Calculations on the (100) facet of tetragonal ThOsSi₃ in #107 (10.5 Å thick film) with DFT-HSE06 yield a density of states within about 0.2 eV of the Fermi level of 0.289 states/eV per atom. With DFT-HSE06, we obtain for the (010) facet of monoclinic SrCO₃ in #11 (5.1 Å thick film) an electron affinity of 1.8 eV. With DFT-PBEsol, we obtain for Si substituting for Ga in trigonal In₃GaAs₄ in #156 (1 out of 4) a calculated gap between filled and empty levels of 0.000 eV. With r2SCANh, we obtain for a neutral Sn-on-S antisite defect in orthorhombic RaAg₂SnS₄ in #23 (cell size N_atoms = 32) (remark: doubtful) a calculated widest gap near the Fermi level of 0.581 eV. Calculations on rhombohedral LaScTi₂O₆ in #146 with OFR2 (remark: doubtful: it includes the strain energy of another functional's geometry) yield a formation energy of -3.2 eV/atom. Calculations on the (001) facet of B20 NiSi in #198 (8.9 Å thick film) with r2SCAN+rVV10 yield a density of states within about 0.2 eV of the Fermi level of 0.280 states/eV per atom. Calculations on Ga substituting for Si in tetragonal Mn₂AlSi in #123 (1 out of 8) with PBEsol+DMFT yield a largest lasting moment of a d shell in the paramagnet of 1.143 μB and a largest instantaneous moment of a d shell of 2.167 μB. With DFT-HSE06, we obtain for the (101̄0) facet of hexagonal Y₂ZrIr₃ in #194 (4.9 Å thick film) a density of states within about 0.2 eV of the Fermi level of 0.706 states/eV per atom.